First-principles data

| crystal | symmetry | system | functional | remark | highest zone-center phonon frequency [cm⁻¹] |
|---|---|---|---|---|---|
| tetragonal NiCrBaAs$_{2}$ | I$\bar{4}$m2 | under biaxial strain of +1.2% in the (100) plane | PBEsol | without LO-TO splitting | 300 |
| orthorhombic BAl$_{3}$P$_{3}$Sb | Amm2 | - | SOGGA | without LO-TO splitting | 620 |
| monoclinic Tl$_{3}$Sr$_{2}$BaS$_{3}$Cl$_{3}$ | Cm | under biaxial strain of +1% in the (001) plane | PBEsol | without LO-TO splitting | 213 |
| rhombohedral Al$_{2}$In$_{3}$P$_{4}$Sb | R3m | - | r²SCAN | without LO-TO splitting | 439 |
| orthorhombic Co$_{2}$MoHf$_{2}$Ta | Fmm2 | - | SevenNet-l3i5 (machine-learned potential) | without LO-TO splitting | 206 |
| trigonal K$_{3}$H$_{2}$Cl | P$\bar{3}$m1 | - | PBEsol+D3(BJ)-ATM | without LO-TO splitting | 754 |
| tetragonal RhTa$_{5}$ | P4/mmm | under biaxial strain of -2% in the (001) plane | PBEsol | without LO-TO splitting | 195 |
| TiTa2W3 | Amm2 | - | EAM (force field) | without LO-TO splitting | 275 |